Computed values

Ca1 Pd7 Ta8 in Cm, monoclinic, near configuration; DFT (r2SCAN) (remark: doubtful: the average over energy may be far from the value at the Fermi level itself, and can even change the other way); density of states N(E) averaged over approximately EF ± 0.4 eV 0.699 states/eV per atom
Pt1 Si2 Zr2 in Immm, orthorhombic, neutral platinum antisite on the silicon site (Pt_{Si}), 35-site supercell; hybrid DFT (HSE06); density of states N(E) averaged over approximately EF ± 0.4 eV 0.417 states/eV per atom
Ba3 Br4 Cd4 Sb4 Sr1 in Pm, monoclinic; PET-MAD-S 1.6 (machine-learned potential); Debye temperature (elastic) 166.7 K
MnAsS4 in C2/m; rVV10; computed bandgap 0.00 eV
Al1 Au1 S2 in P2/c, monoclinic, neutral aluminum vacancy defect (v_{Al}), 32-atom cell, chemical potentials of the pure elements; hybrid DFT (HSE06) (remark: doubtful: it includes the strain energy of another functional's geometry); formation energy 6.41 eV
Al4 Co1 Ru5 Ti1 W1 in Pmm2, orthorhombic; DFT-PBEsol; formation energy per atom -0.58 eV atom⁻¹
Ni4 Ti3 in R-3, rhombohedral, zirconium incorporated on the nickel sublattice (Zr_{Ni}) (8-fold site), 12.5% Zr-doped; SOGGA11; density of states N(E) averaged over approximately EF ± 0.4 eV 1.162 states/eV per atom
Cs1 F2, (001) surface slab, about 11 Å thick, with bromine in place of the outermost fluorine; DFT (LDA); computed bandgap 0.00 eV
Ag2 Al1 Ga1 O8 Zn4 in Amm2, orthorhombic; DFT (r2SCAN); orientationally averaged effective hole mass (harmonic average) 2.728 m_e; energy of mixing ΔE_mix (reference states: AgZn2AlO4 and AgZn2GaO4, both in space group I-42m) 0.966 meV/atom
Sc1 Te2 (1 0 0) surface in Immm, orthorhombic, 11.7 Å thick film; HISS; computed bandgap 0.00 eV
Mo2 O9 Zn3 in P2_1/m, monoclinic, arsenic incorporated on the molybdenum sublattice (As_{Mo}) (site 2 of 2), 1/4 substitution; DFT (LDA) (remark: doubtful: the moment doesn't fit the electron count, so bands are partly filled on this k-mesh); total magnetic moment per cell 0.850 μB; max. atomic spin moment ms 0.139 μB
Cd1 Mg3 O6 Zn2 in C222, orthorhombic, neutral zinc vacancy defect (v_{Zn}), 48-atom cell, chemical potentials of the pure elements; hybrid DFT (HSE06) (remark: doubtful: it includes the strain energy of another functional's geometry); formation energy 7.05 eV